Computed values

| crystal | symmetry | theory | remark | formation energy from the elements [eV per atom] |
|---|---|---|---|---|
| La2PtSe | P63/mmc, No. 194 | rev-vdW-DF2 | doubtful: it includes the strain energy of another functional's geometry | -1.48 |
| La3RhZn3SnGe | P-6, No. 174 | r2SCAN meta-GGA | - | -0.71 |